First-principles data

| Compound | Symmetry | Method | Remark | D(E) averaged from about 0.2 eV below to about 0.2 eV above EF [states/eV per atom] |
|---|---|---|---|---|
| NbZr3Ga2 | Fmm2 | TASK | doubtful: the average over energy may be far from the value at the Fermi level itself, and can even change the other way | 0.656 |